clean (111) surface of Al, reaction Pt(MeCp)Me3 → Pt(MeCp)Me2* + Me* (dissociative adsorption), surface supercell of 1.10 nm² by r²SCAN+rVV10 => Pt-C distance at the transition state (a bond that the reaction breaks) 2.92 Å, lower bound on the transition state's imaginary frequency 78 cm-1
vacuum-separated Hf0.5Zr0.5O2 (001) slab containing 6 cation planes and constructed from the non-centrosymmetric orthorhombic structure (space group Pca2_1), c polar axis, Hf and Zr ordered in alternate planes, 1×2 lateral cell, 2 pairs of OH⁻ (positive face) and H⁺ (negative face), 2 In at Hf sites plus 1 O vacancy per 53 Å² cell, dopants in the surface cation layer of the positive face by one-shot HSE06 on r²SCAN+rVV10 orbitals and geometries (remark: not checked against measurements; includes a lasting rearrangement of the host; sensitive to the arrangement of H; the k-mesh can miss a band edge) => ionisation energy (polarization's positive face) 8.17 eV, ionisation energy (polarization's negative face) 6.52 eV, electron affinity (polarization's positive face) 3.67 eV, electron affinity (polarization's negative face) 2.02 eV, theoretical band gap (counting any surface states) 4.50 eV
hydroxylated wurtzite ZnO(0001) with a bridging OH density of 5.6 × 10¹⁴ cm⁻², Si atom (in C3H9Si; bonded to 3 C, and to O of the surface) of reacted SiHMe3 (split into C3H9Si (on O) and H (on Zn)), θ = 0.92 nm⁻² by r²SCAN on r²SCAN+rVV10 geometries (remark: the slab has an unscreened polarization field; other products may be lower) => Bader charge of Si (ground state) 2.91 e, Bader charge of Si (with the core hole, counting its charge) 2.27 e, adsorbate's gain of Bader electrons with the core hole (which overstates the charge transfer) 0.26
aqueous cleavage of the Ge-Ge bond of GeH-Ge at a corner of a ten-atom cage cut from germanium and capped with H, as on a (111) face (a cluster model of germanium) by HF, 3 extra explicit H2O, [etchant] = 1 M, direct, adduct-free alternative to the lowest pathway found by ωB97M-V/SMD//B3LYP-D4 (remark: this method missed its lab check; rough, as a constrained structure stands in for a saddle; ωB97M-V's barriers for Ge and SiGe are far above those from measured etch rates) => Gibbs energy barrier at 25 °C (largest rise from the reactants or any minimum reached first) 180.1 kJ/mol